First-principles data

an optimally tuned hybrid with spin-orbit coupling gives Ca2PI (R-3m) a computed band gap of 2.75 eV.
r2SCAN meta-GGA gives BiLiSe2 (R-3m) an average volume per atom of 24.3 Å^3/atom.
r2SCAN+rVV10 gives Ca2AsBr (R-3m) a D_calc of 3.51 g/cm3 and a cohesive energy of the solid of 4.05 eV atom⁻¹.
r2SCAN+rVV10 gives Sr2PBr (R-3m) an average volume per atom of 31.3 Å^3/atom.
r2SCAN meta-GGA gives Zn2PN3 (Cmc21) a net magnetic moment μ of 0.00 μB/atom.
r2SCAN meta-GGA predicts that BaAg2Ge2 (I4/mmm) has a net magnetic moment μ of 0.00 μB/atom.
DD-r2SCANH with spin-orbit coupling predicts that Rb2TiBr6 (Fm-3m) has a DD-r2SCANH minimum direct gap minus fundamental gap of 0.03 eV.